With r2SCAN+SOC, we obtain for La2FeCoSi2 in P-4m2 a m<sub>orb</sub>(Fe) for M ∥ c of 0.032 Bohr magnetons, a m<sub>orb</sub>(Co) for M ∥ c of 0.048 Bohr magnetons, an orbital moment per Fe atom (M ∥ a) of 0.045 Bohr magnetons and an orbital moment per Co atom (M ∥ a) of 0.044 Bohr magnetons. With r2SCAN+SOC, we obtain for Ir<sub>2</sub>Fe in I4/mmm, tetragonal a m<sub>orb</sub>(Ir) for M ∥ c of -0.010 Bohr magnetons. Calculations on NiCrTe3 in R-3 with r2SCAN+SOC yield a m<sub>orb</sub>(Ni) for M ∥ c of 0.043 Bohr magnetons, a m<sub>orb</sub>(Cr) for M ∥ c of 0.016 Bohr magnetons, a m<sub>orb</sub>(Te) for M ∥ c of 0.022 Bohr magnetons, an orbital moment per Cr atom (M ∥ a) of 0.016 Bohr magnetons and an orbital moment per Te atom (M ∥ a) of 0.017 Bohr magnetons. With r2SCAN+SOC, we obtain for GaFe<sub>5</sub> in Cmmm, orthorhombic an orbital moment per Ga atom (M ∥ a) of -0.002 Bohr magnetons and a Ga orbital moment for magnetization along the b axis of -0.002 Bohr magnetons. Calculations on Y3MnNi8 in R3m with r2SCAN+SOC yield a m<sub>orb</sub>(Mn) for M ∥ c of 0.010 Bohr magnetons and an orbital moment per Mn atom (M ∥ a) of 0.011 Bohr magnetons. With r2SCAN+SOC, we obtain for Sn<sub>5</sub>MnBr<sub>12</sub> in C2/m, monoclinic a Mn orbital moment for magnetization along the b axis of 0.013 Bohr magnetons and a manganese orbital moment m<sub>orb</sub> for the [1 0 0.08] spin direction of 0.013 Bohr magnetons. With r2SCAN+SOC, we obtain for WFe2Pt3 in P4/mmm a m<sub>orb</sub>(Fe) for M ∥ c of 0.064 Bohr magnetons and an orbital moment per Fe atom (M ∥ a) of 0.053 Bohr magnetons. With r2SCAN+SOC, we obtain for Sc2FeGa3 in P63/mmc a μ<sub>orb</sub> of Sc (spins ∥ [120]) of -0.006 Bohr magnetons and an orbital moment per Fe atom (M ∥ a) of 0.059 Bohr magnetons. Calculations on C<sub>18</sub>H<sub>12</sub>Br<sub>2</sub>MnN<sub>6</sub> in P-1, triclinic with r2SCAN+SOC yield a manganese orbital moment m<sub>orb</sub> for the [−0.87 1 0.37] spin direction of 0.013 Bohr magnetons and a manganese orbital moment m<sub>orb</sub> for the [1 0.70 0.35] spin direction of 0.007 Bohr magnetons. With r2SCAN+SOC, we obtain for PtCr<sub>2</sub>MoN in P4/mmm, tetragonal an orbital moment per Cr atom (M ∥ a) of 0.016 Bohr magnetons. Calculations on ScZrFeRh in P4mm with r2SCAN+SOC yield a m<sub>orb</sub>(Fe) for M ∥ c of 0.016 Bohr magnetons, an orbital moment per Fe atom (M ∥ a) of 0.018 Bohr magnetons and an orbital moment per Rh atom (M ∥ a) of 0.012 Bohr magnetons. With r2SCAN+SOC, we obtain for Al<sub>3</sub>Co<sub>8</sub>Fe<sub>4</sub>Si in R-3m, rhombohedral a m<sub>orb</sub>(Si) for M ∥ c of -0.002 Bohr magnetons and an orbital moment per Si atom (M ∥ a) of -0.002 Bohr magnetons. With r2SCAN+SOC, we obtain for La2CoAgN in P4/mmm an orbital moment per La atom (M ∥ a) of -0.005 Bohr magnetons, a m<sub>orb</sub>(La) for M ∥ c of -0.008 Bohr magnetons, a m<sub>orb</sub>(Co) for M ∥ c of 0.081 Bohr magnetons and a m<sub>orb</sub>(N) for M ∥ c of -0.003 Bohr magnetons. With r2SCAN+SOC, we obtain for Sr3MnSn2O9 in P-3m1 a manganese orbital moment m<sub>orb</sub> for the [0.05 0.10 1] spin direction of -0.019 Bohr magnetons and an orbital moment per Mn atom (M ∥ a) of -0.018 Bohr magnetons. With r2SCAN+SOC, we obtain for CuFeHf<sub>4</sub> in P4/mmm, tetragonal a m<sub>orb</sub>(Fe) for M ∥ c of 0.007 Bohr magnetons and an orbital moment per Fe atom (M ∥ a) of 0.019 Bohr magnetons. Calculations on Ni<sub>15</sub>Co<sub>2</sub>Ca<sub>2</sub> in R-3m, rhombohedral with r2SCAN+SOC yield a m<sub>orb</sub>(Ca) for M ∥ c of -0.002 Bohr magnetons and an orbital moment per Ca atom (M ∥ a) of -0.001 Bohr magnetons. Calculations on La2Mg4FePt in Amm2 with r2SCAN+SOC yield a m<sub>orb</sub>(Fe) for M ∥ c of 0.056 Bohr magnetons. With r2SCAN+SOC, we obtain for MoTaSr<sub>2</sub>O<sub>6</sub> in Fm-3m, cubic a m<sub>orb</sub>(Ta) for M ∥ c of -0.011 Bohr magnetons, a m<sub>orb</sub>(Mo) for M ∥ c of -0.061 Bohr magnetons, an orbital moment per Ta atom (M ∥ a) of -0.001 Bohr magnetons and an orbital moment per Mo atom (M ∥ a) of -0.058 Bohr magnetons. With r2SCAN+SOC, we obtain for CoFeTi<sub>2</sub> in P4/mmm, tetragonal a m<sub>orb</sub>(Ti) for M ∥ c of -0.015 Bohr magnetons, a m<sub>orb</sub>(Fe) for M ∥ c of 0.024 Bohr magnetons, an orbital moment per Ti atom (M ∥ a) of -0.015 Bohr magnetons and an orbital moment per Fe atom (M ∥ a) of 0.024 Bohr magnetons. Calculations on CoScAs in Pnma, orthorhombic with r2SCAN+SOC yield a Sc orbital moment for magnetization along the b axis of -0.010 Bohr magnetons, a m<sub>orb</sub>(Sc) for M ∥ c of -0.007 Bohr magnetons and a m<sub>orb</sub>(Co) for M ∥ c of 0.064 Bohr magnetons. With r2SCAN+SOC, we obtain for CoMgY in P-62m, hexagonal a m<sub>orb</sub>(Y) for M ∥ c of -0.003 Bohr magnetons and an orbital moment per Y atom (M ∥ a) of -0.007 Bohr magnetons. With r2SCAN+SOC, we obtain for LaNbNi10 in Pmmm a m<sub>orb</sub>(La) for M ∥ c of -0.005 Bohr magnetons and a La orbital moment for magnetization along the b axis of -0.005 Bohr magnetons. Calculations on V5CrMn4 in P4/mmm with r2SCAN+SOC yield a m<sub>orb</sub>(Cr) for M ∥ c of -0.005 Bohr magnetons and an orbital moment per Cr atom (M ∥ a) of -0.006 Bohr magnetons. With r2SCAN+SOC, we obtain for Ba2Mn2Sb2O in P63/mmc a m<sub>orb</sub>(Mn) for M ∥ c of 0.022 Bohr magnetons and an orbital moment per Mn atom (M ∥ a) of 0.013 Bohr magnetons.